Simulation summary

Within HSE06, Cr3Ge in Fm-3m (-1% (111) biaxial strain) is found to have an electronic density of states near the Fermi level (within about 0.2 eV) of 0.380 states/eV per atom, a spin polarization near the Fermi level of -99.53 % and a max. atomic spin moment ms of 3.097 μ_B.

Ti6In2N in P-3m1 (under 3 GPa) was studied in vdW-DF-C09, where its electronic density of states near the Fermi level (within about 0.2 eV) equals 1.188 states/eV per atom.

Within r2SCAN, MoRuSi in P-6m2 (at the lattice parameters of MoRuGe) is found to have an electronic density of states near the Fermi level (within about 0.2 eV) of 0.365 states/eV per atom, a Fermi-surface average of vF of 5.329 10⁵ m/s, a VRH shear modulus G of 78.81 GPa, a VRH Young's modulus of 211.1 GPa, a C11 of 359.6 GPa and a C12 of 249.9 GPa.

Within optPBE-vdW, MoCo4Al5 in P4/mmm (+1.2% (001) biaxial strain) is found to have an electronic density of states near the Fermi level (within about 0.2 eV) of 0.701 states/eV per atom, a strain energy Es of 2.495 meV/atom and a mean in-plane stress σ∥ (positive = tensile) of 2.915 GPa.

Mo2TiS2Se4 in P-3m1 was studied in rev-vdW-DF2, where its electronic density of states near the Fermi level (within about 0.2 eV) equals 0.368 states/eV per atom.

MnFeGe in Pmmn (under 4 GPa) was studied in HSE06, where its electronic density of states near the Fermi level (within about 0.2 eV) equals 0.440 states/eV per atom, its spin polarization near the Fermi level equals -28.26 % and its max. atomic spin moment ms equals 4.155 μ_B.

ZrVS3Se in Pm was studied in r2SCAN+rVV10, where its electronic density of states near the Fermi level (within about 0.2 eV) equals 0.323 states/eV per atom, its spin polarization near the Fermi level equals 80.72 %, its VRH shear modulus G equals 23.06 GPa, its VRH Young's modulus equals 56.94 GPa, its max. atomic spin moment ms equals 1.247 μ_B and its Poisson's ratio νH in the Hill approximation equals 0.235.

Within optPBE-vdW, Mn5Fe4Ni in P4/mmm is found to have an electronic density of states near the Fermi level (within about 0.2 eV) of 1.143 states/eV per atom, a spin polarization near the Fermi level of 50.51 % and a max. atomic spin moment ms of 2.947 μ_B.